{"formula": "surface reaction Al(CH3)F2_ads → Al(CH3)F_ads + F_ads on single-crystal Rh(100)", "xc": "optB88-vdW//rev-vdW-DF2", "remark": "the same calculation in rev-vdW-DF2 missed its lab check", "intrinsic activation energy of the surface step, from the adsorbed reactant [eV]": 0.90, "TS energy vs. gas-phase reactant [eV]": -0.41}
{"formula": "elementary step cyclo[CCH(O)CH2CH2CHCHCH2CH2]* → cyclo[CCH(O)CH2CH2CCHCH2CH2]* + H* on the Ir(100) surface", "xc": "optB88-vdW//rev-vdW-DF2", "remark": "the same calculation in rev-vdW-DF2 missed its lab check", "intrinsic activation energy of the surface step, from the adsorbed reactant [eV]": 0.12}
{"formula": "reaction NiCp(NO)* → Ni(cyclo[CCHCHCHCH])(NO)* + H* on Si-terminated NiSi2(111) precovered with 7.8 Cl per nm²", "case": "in-plane cell area 1.15 nm²", "xc": "rev-vdW-DF2", "remark": "this method missed its lab check on clean surfaces' barriers; an adsorbed state may be short-lived; the surface itself rearranges; the layer rearranges into a higher form than its reference, and a lower one may exist", "intrinsic activation energy of the surface step, from the adsorbed reactant [eV]": 2.28}
{"formula": "dmap release from surface-bound Al(C2H5)(dmap) on Al-terminated Ni2Al3(10-11), with both fragments remaining adsorbed", "case": "dmap: 1-dimethylamino-2-propoxide", "xc": "rev-vdW-DF2", "remark": "this method missed its lab check; DFT didn't follow the whole path", "intrinsic activation energy of the surface step, from the adsorbed reactant [eV]": 0.80}
{"formula": "dissociation of adsorbed CH3N(CH3)CH2CHNCH into adsorbed N(CH3)2 and CH2CHNCH on the Al-terminated NiAl(100) surface", "xc": "rev-vdW-DF2", "remark": "this method missed its lab check", "intrinsic activation energy of the surface step, from the adsorbed reactant [eV]": 0.78}
{"formula": "step Al(CH3)I* → AlI* + CH3* on the θ phase of CuAl2, (101) facet, Al/Cu-terminated", "xc": "r2SCAN+rVV10//rev-vdW-DF2", "remark": "the same calculation in rev-vdW-DF2 missed its lab check", "intrinsic activation energy of the surface step, from the adsorbed reactant [eV]": 0.71}
{"formula": "CH3OH(a) → CH2OH(a) + H(a) on the Ru(0001) surface with a preadsorbed chlorine density of 5.9 atoms/nm²", "case": "in-plane cell area 1.02 nm²", "xc": "RPBE//rev-vdW-DF2", "intrinsic activation energy of the surface step, from the adsorbed reactant [eV]": 1.10, "activation energy of the reverse reaction from the separately adsorbed products [eV]": 0.63, "ΔE_TS relative to the clean surface (gas-phase reference for both) [eV]": 0.19}
{"formula": "surface reaction CF2O_ads → CF2_ads + O_ads on single-crystal Pt(111)", "xc": "r2SCAN+rVV10//rev-vdW-DF2", "remark": "the same calculation in rev-vdW-DF2 missed its lab check", "intrinsic activation energy of the surface step, from the adsorbed reactant [eV]": 1.25, "TS energy vs. gas-phase reactant [eV]": 0.94}
{"formula": "the reaction RuCl4* → RuCl3* + Cl* on Al-terminated RuAl(100) precovered with 14.9 Al per nm²", "case": "1.07 nm² cell", "xc": "RPBE//rev-vdW-DF2", "remark": "an adsorbed state may be short-lived; the saddle has no imaginary mode on a rigid slab; the layer is metastable; the saddle is mainly another motion than the bond's breaking", "intrinsic activation energy of the surface step, from the adsorbed reactant [eV]": 0.08}
{"formula": "step Mo((CH3)3CN)2(N(CH3)2)2* ⟶ Mo((CH3)3CN)2(CH3NCH2)(N(CH3)2)* + H* over Mo(110) bearing 9.1 × 10¹⁴ CO cm⁻²", "case": "in-plane cell area 1.75 nm²", "xc": "rev-vdW-DF2", "remark": "this method missed its lab check on clean surfaces' barriers", "intrinsic activation energy of the surface step, from the adsorbed reactant [eV]": 0.48}
{"formula": "the reaction Hf(CH3O)(MeCp)2(NH)* → Hf(MeCp)2(NH)* + CH3O* on Hf/N-terminated HfN(100)", "xc": "optB88-vdW//rev-vdW-DF2", "remark": "the same calculation in rev-vdW-DF2 missed its lab check; the barrier may be too low, as DFT didn't follow the whole path", "intrinsic activation energy of the surface step, from the adsorbed reactant [eV]": 1.30}
{"formula": "surface reaction SiHI3_ads → SiI3_ads + H_ads on tetragonal MoSi2(110) terminated by both Mo and Si atoms", "xc": "optB88-vdW//rev-vdW-DF2", "remark": "the same calculation in rev-vdW-DF2 missed its lab check; it probably has a faster way to split", "intrinsic activation energy of the surface step, from the adsorbed reactant [eV]": 0.60, "TS energy vs. gas-phase reactant [eV]": -2.47}
{"formula": "cleavage of iodine from surface-bound SiCl3I, with SiCl3 and I both staying adsorbed, on Mo5Si3(110) terminated by silicon", "xc": "r2SCAN+rVV10//rev-vdW-DF2", "remark": "the same calculation in rev-vdW-DF2 missed its lab check", "intrinsic activation energy of the surface step, from the adsorbed reactant [eV]": 0.34, "TS energy vs. gas-phase reactant [eV]": -0.31}
{"formula": "surface reaction SiCl3N(C(CH3)(NCH3))(CH3)(ads) → Me-amd(ads) + SiCl3(ads) on CoSi2(110) (Co/Si termination)", "case": "Me-amd: N,N'-dimethylacetamidinate", "xc": "RPBE//rev-vdW-DF2", "remark": "a lower, chelated state may have been missed; the saddle is mainly another motion than the bond's breaking; the reactant is unbound in this method, so this means little", "intrinsic activation energy of the surface step, from the adsorbed reactant [eV]": 1.63}
{"formula": "decomposition of SiHCl3* into SiHCl2* and Cl* over Ni/Si-terminated NiSi(010) (lattice constants ordered b < a < c)", "xc": "optB88-vdW//rev-vdW-DF2", "remark": "the same calculation in rev-vdW-DF2 missed its lab check", "intrinsic activation energy of the surface step, from the adsorbed reactant [eV]": 0.25, "TS energy vs. gas-phase reactant [eV]": -0.73}
{"formula": "elementary step Al(C2H5)Br2* → AlBr2* + C2H5* on the Al-terminated D0₂₃-ZrAl3(110) slab", "xc": "rev-vdW-DF2", "remark": "this method missed its lab check; the saddle is mainly another motion than the bond's breaking", "intrinsic activation energy of the surface step, from the adsorbed reactant [eV]": 0.33, "TS energy vs. gas-phase reactant [eV]": -1.77}